formula	symmetry	system	theory	remark	result
CaPtGa	#62	-	DFT-r2SCAN	-	total magnetic moment per atom 0.0 μ_B/atom
RhGa6 (001)	#68	-	DFT-r2SCAN	-	E_vac − EF 4.5 eV
L12 Pd3Sn (221)	#221	-	DFT-r2SCAN	-	surface energy per unit area 1.4 J/m2
Ba3VTe5	#193	-	DFT-r2SCAN	-	formation energy from the elements -1.5 eV/atom
ScMo2B4P	#187	-	DFT-r2SCAN	-	volume per atom 10 Å³/atom
TiGeVO6	#113	-	r2SCAN+U with the gap of HSE06, with independent particles	-	imaginary refractive index k of the film at 193 nm 1.18; n (film, λ = 193 nm) 2.20
HfTi2N3	#164	-	DFT-r2SCAN	-	elastic shear modulus 186 GPa; E-modulus 456 GPa
NaCuIn2Te4	#121	element: Cu	r2SCAN+rVV10	-	vdW-corrected r2SCAN ω_min over optical modes at Γ and cell-doubling modes 26 cm^-1
Li3Hf4Ni4In3Sn	#160	-	DFT-HSE06	-	formation energy from the elements -0.5 eV/atom
B2O3NH3	#1	-	DFT-r2SCAN	-	volume per atom 8 Å³/atom
MgAl2Ti3O10	Amm2	(010) surface	DFT-r2SCAN	-	ionisation energy 6.5 eV
KScSiS4	#12	-	HSEsol	without LO-TO splitting	top zone-centre optical mode 574 cm^-1
BaBi2O4	#12	-	r2SCAN+rVV10	-	volume per atom 19 Å³/atom
Li3Mn4As4	#111	-	DFT-r2SCAN	-	elastic shear modulus 20 GPa; E-modulus 51 GPa
InAlSb2 (116)	#122	-	r2SCAN+rVV10	-	surface energy per unit area 0.7 J/m2
Cs2SbBr6	Fm-3m	-	r2SCAN+rVV10	-	total magnetic moment per atom 0.0 μ_B/atom